Simulation summary

The B-O interstitial pair in copper in No. 225 (108-site supercell, B–O distance 1.35 Å, 3 shared host neighbors, B coordinated by 6 Cu and O by 4 Cu) was studied in RPBE on rescaled r2SCAN geometries (remark: not checked against measurements; the lone B has another site of nearly the same energy), where its binding energy of the complex (positive if association is favoured) equals 0.410 eV.

Interstitial O paired with Mn substituting for Al in aluminum in No. 225 (108-atom host supercell, defects separated by 2.06 Å, no host atom adjacent to both, 3 aluminum atoms next to the oxygen) was studied in RPBE on rescaled r2SCAN geometries (remark: not checked against measurements; takes r2SCAN's k-mesh correction, which is too large for this functional), where its binding energy of the complex (positive if association is favoured) equals -0.334 eV.